According to r²SCAN ΔSCF on r²SCAN+rVV10 geometries, a C atom (bonded to 3 H and C; C-C 1.50 Å; one of 3 alike) of intact adsorbed Si(OEt)4 on clean (0001) surface of ruthenium (0.99 nm⁻² coverage) (remark: its lab check passed, but had no case like this; the hole is probably overscreened in this small cell) has a core-level C 1s binding energy (from the Fermi level, calibrated to one measured line) of 285.34 eV. At the r²SCAN ΔSCF on r²SCAN+rVV10 geometries level, a C atom (in C8H20HfN2; bonded to 3 H and C; one of 4 alike) of the adsorbed product of the step O-H* + O-Hf(NEt2)3* → (O)2Hf(NEt2)2* + HNEt2 (earlier: Hf(NEt2)4 binds at O-H and loses NEt2 as HNEt2) on hydroxylated (1̄11) face of monoclinic-phase HfO₂ bearing 2.3 terminal and 2.3 bridging OH groups per square nanometer (0.76 nm⁻² coverage) (remark: its lab check passed, but had no case like this; the product may have lower forms) shows a core-level C 1s binding energy (from the vacuum level of the adsorbate-free surface, calibrated to one measured line) of 289.80 eV. At the r²SCAN ΔSCF on r²SCAN+rVV10 geometries level, a C atom (in C4H12NOSi; bonded to 3 H and O) of the adsorbed product of the step O-SiMe2(NMe2)* + N2O → O-SiMe(NMe2)(OMe)* + N2 (earlier: SiMe2(NMe2)2 binds at O-H and loses NMe2 as HNMe2) on silanol-terminated SiO₂ (α-cristobalite, (101) face) with 4.9 single ≡Si–OH sites per nm² (0.61 nm⁻² coverage) (remark: its lab check passed, but had no case like this; the product may have lower forms) shows a core-level C 1s binding energy (from the vacuum level of the adsorbate-free surface, calibrated to one measured line) of 292.37 eV. At the HSE06 ΔSCF on r²SCAN+rVV10 geometries level, a C atom (in C5HF6O2; bonded to 3 F and C; one of 2 alike) of reacted hexafluoroacetylacetone (enol) (split into C5HF6O2 (on Al) and H (on O)) on bare α-Al2O3(0001) (coverage 0.73 per nm²) (remark: its lab check passed, but had no case like this; other products may be lower; less sure, as electrons probably drifted into a level that the hole pulls down) shows a core-level C 1s binding energy (from the vacuum level of the adsorbate-free surface, calibrated to one measured line) of 298.32 eV. At the HSE06 ΔSCF on r²SCAN+rVV10 geometries level, a C atom (in C5H7O; bonded to H and 2 C) of reacted acetylacetone (enol) (split into C5H7O (on Si) and OH (on Si)) on p(2×2) asymmetric-dimer reconstruction of clean Si(100) (0.85 nm⁻² coverage) (remark: other products may be lower; less sure, as electrons probably drifted into a level that the hole pulls down) shows a core-level C 1s binding energy (from the vacuum level of the adsorbate-free surface, calibrated to one measured line) of 289.86 eV. At the PBEsol ΔSCF on r²SCAN+rVV10 geometries level, a C atom (in CO; bonded to O, and to 2 Mo of the surface) of reacted Mo(CO)6 (split into C5MoO5 (on Mo and O) and CO (on Mo)) on Mo(110), with half a layer of O in threefold hollows (2×1) (coverage 0.89 per nm²) (remark: its lab check passed, but had no case like this; other products may be lower) shows a core-level C 1s binding energy (from the Fermi level, calibrated to one measured line) of 285.32 eV.